Calculated properties

Calculations on a Si vacancy with added H near the interface of nitrided SiO2 on 4H-SiC(11-20) (interface 1, 2.2 Å inside the 4H-SiC) with hybrid DFT (HSE06) (remark: one site in one model) yield a net magnetic moment (spin only) in charge state -3 of 0.00 μB, a H–C bond length, the shortest bond of the H atom, in charge state -3 of 1.100 Å and an IAO partial charge on H (charge state -3) of 0.25 e.